Computed values

| Compound | Symmetry | Case | Theory | Remark | Result |
|---|---|---|---|---|---|
| cadmium cyanamide | R-3m, rhombohedral | - | N12 | - | lowest optical-branch frequency at the BZ center (negative for an imaginary mode) 182.2 cm⁻¹ |
| La2AsSe | R-3m | - | DFT (r2SCAN) | - | basal-plane ρλ 19.47 10⁻¹⁶ Ω m²; c-axis resistivity scaling figure of merit (ρ0λ) 19.66 10⁻¹⁶ Ω m² |
| yttrium zinc phosphide YZnP | P-6m2, hexagonal | - | DFT (LDA) | - | average DOS within approximately ±0.2 eV of the Fermi level 0.120 states/eV per atom |
| TaNbAs₂O₁₀ | Amm2, orthorhombic | - | SevenNet-0 (machine-learned potential) | - | incompressibility 87 GPa |
| lanthanum lutetium hydride LaLuH₄ | P4/nmm, tetragonal | superlattice period 2 + 2 | optPBE-vdW | - | cell volume per atom 12.8 Å3/atom |
| barium magnesium oxide BaMg₂O₃ | Immm, orthorhombic | pressurized to 12 GPa | DFT (LDA) | - | calculated smallest valence-to-conduction band gap at the same k-point 3.440 eV |
| ordered FeSi₀.₅Ge₀.₅ | P4/mmm, tetragonal | - | vdW-DF3-opt1 | - | average DOS within approximately ±0.2 eV of the Fermi level 0.329 states/eV per atom; average Fermi velocity 2.345 10⁵ m/s; shear modulus (VRH average) 84.67 GPa; VRH-averaged elastic modulus E 226.2 GPa; C11 336.2 GPa; C12 217.9 GPa |
| Be₂Mg₂STe₃ | Pmm2, orthorhombic | - | BLYP+D4 | - | lowest optical-branch frequency at the BZ center (negative for an imaginary mode) 40.97 cm⁻¹; ε∞ (isotropic average) 5.924; isotropically averaged refractive index n(λ → ∞) 2.434 |
| MoPt2Al | P4/mmm | - | DFT (PBEsol) | without LO-TO splitting | highest phonon wavenumber at q = 0 (without LO–TO splitting) 331 cm⁻¹ |
| B5N3Sb2 | Imm2 | - | TASK | - | average DOS within approximately ±0.2 eV of the Fermi level 0.126 states/eV per atom |
| La2YC3O9F3 | Amm2 | - | DFT (LDA) | doubtful: it includes the strain energy of another functional's geometry | E_f -3.00 eV/atom |
| TaAlCu₄ intermetallic | F-43m, cubic | - | EAM (force field) | - | cell volume per atom 13.6 Å3/atom |
| TiWS₂Te₂ | P3m1, trigonal | - | r²SCAN+rVV10 | - | lowest optical-branch frequency at the BZ center (negative for an imaginary mode) 22.82 cm⁻¹ |
| Hf2TaMoC4 | I4/mmm | - | DFT (r2SCAN) | - | calculated energy gap 0.00 eV |
| Pt₅Pd₃ intermetallic | R-3m, rhombohedral | - | PET-MAD-S 1.6 (machine-learned potential) | - | C44 28.33 GPa; Hill-averaged Poisson ratio 0.409; vL (polycrystal) 3.773 km s⁻¹; vt (polycrystal) 1.482 km s⁻¹; Debye temperature from elastic constants 201.8 K |
| L1₁-ordered PtCu | - | - | vdW-DF-cx | - | average DOS within approximately ±0.2 eV of the Fermi level 0.412 states/eV per atom; average Fermi velocity 7.678 10⁵ m/s; intraband plasma frequency ωp (isotropic average) 7.074 eV; basal-plane Drude plasma energy ħω_p 7.909 eV; Drude plasma frequency for light polarized along c 5.005 eV; ρ × λ (directional average) 8.218 10⁻¹⁶ Ω m² |
| CoCuNi₂ intermetallic | P2/m, monoclinic | - | MACE-MPA-0 (machine-learned potential) | - | E_f 0.05 eV/atom |
| GaSb₃Se₄Te₂ | R3m, rhombohedral | +1.6% isotropic strain within the (0001) plane | rVV10 | - | lowest optical-branch frequency at the BZ center (negative for an imaginary mode) -27.64 cm⁻¹ |
| nickel trialuminide | C2/m, monoclinic | [100] axis strained uniaxially by +1% | MEAM (force field) | - | cell volume per atom 14.1 Å3/atom |
| TiMo₃Si₂C₆ | P3m1, trigonal | [0001] axis strained uniaxially by -1.5% | r²SCAN+rVV10 | - | average DOS within approximately ±0.4 eV of the Fermi level 0.420 states/eV per atom |
| Ag₂BiSbSe₄ | P2/m, monoclinic | - | rev-vdW-DF2 | without LO-TO splitting | highest phonon wavenumber at q = 0 (without LO–TO splitting) 152 cm⁻¹ |
| zirconium palladium nickel silicide ZrPdNiSi₂ | I-4m2, tetragonal | - | hybrid DFT (HSE06) | - | lowest optical-branch frequency at the BZ center (negative for an imaginary mode) 106.3 cm⁻¹ |
| RbTaSBr₄ | C2, monoclinic | - | r²SCAN+D3(BJ) | - | a-axis length 12.06 Å; unit-cell parameter b 5.219 Å; unit-cell edge length c 7.333 Å; calculated density 4.736 g/cm³; average nearest-neighbor distance 2.573 Å; conventional unit-cell parameter β 110.1 deg |
| hafnium palladium silicide HfPd₂Si₂ | I4/mmm, tetragonal | - | PET-OMAD-S (machine-learned potential) | doubtful: the cell is unstable against strain in DFT | incompressibility 175 GPa |